First-principles data

Calculations on a surface Ti atom (bonded to 4 O, and to O of the adsorbate; 1.5 Å below the adsorbate-free surface's top heavy atom) beside reacted acetone (turned into C3H7O2 (with OH from the slab, on Ti)) on hydroxylated anatase TiO2(001), with 4.7 terminal OH per nm² (coverage 0.78 per nm²) with PBEsol ΔSCF on r2SCAN+rVV10 geometries (remark: the real surface's full reconstruction is left out; its calibration, in a metal, may not carry over; other products may be lower; less sure for a transition metal in a compound) yield a Ti 2p3/2 core ionization energy (relative to the vacuum level of the surface with no adsorbate, calibrated using one experimental peak) of 462.71 eV.
With RPBE ΔSCF on r2SCAN+rVV10 geometries, we obtain for a surface Ti atom (bonded to 3 N, and to O and C of the adsorbate; 0.8 Å above the adsorbate-free surface's top heavy atom) beside intact adsorbed hexafluoroacetylacetone (enol) on TiN(111) with a complete NH monolayer at the would-be N positions (surface coverage 1.08 nm⁻²) (remark: its lab check passed, but had no case like this; an idealized termination; its calibration, in a metal, may not carry over; a bond of the surface opens) a binding energy of the Ti 2p3/2 photoemission line (zero at the Fermi level, calibrated using one measured line) of 455.23 eV.